Simulation summary

Compound; Space group; Method; Density ρ [g/cm3]; Signed distance to the hull of all other phases (positive above) [meV per atom]; Cohesive energy per atom [eV per atom]; Density of states at the Fermi level [per eV per atom]
BaGe2Ni2; C2/m, No. 12; r2SCAN+rVV10; 6.59; 6; 4.56; 0.36